Calculations on hexagonal PuGa3 with r2SCAN yield a maximum local moment m_max of 5.00 μB, a μ_0M_s of 0.00 T, an unsigned degree of spin polarisation at E_F of 0.00 % and a ferromagnetic stabilization energy relative to the lowest competing magnetic order of -63 meV per magnetic atom.